r2SCAN predicts that Sn_Ga–V_Zn in indium gallium zinc oxide (InGaZnO₄) (P2/m) (no cation disorder, lowest-energy defect geometry at each charge) (remark: not checked against measurements) has a lowest diagonal component of the elastic dipole tensor in its principal axes, for charge state -1 and a Fermi level at the valence band edge (positive if it swells the crystal) of 3.4 eV, an elastic dipole tensor, middle principal component, q = -1, E_F at VBM, positive if the defect expands the lattice of 8.7 eV and a maximum eigenvalue of the elastic dipole tensor P_ij for q = -1 and E_F = E_VBM (positive = expansive) of 9.2 eV.